Within r2SCAN+rVV10, V4ZrS10 [P-3m1] (biaxial ε∥ = -2%, (0001) plane) is found to have a V/N of 18.1 A^3/atom. Within r2SCAN+rVV10, B2 PdAl [Pm-3m] (+1% uniaxial strain along [111]) is found to have a V/N of 14.2 A^3/atom.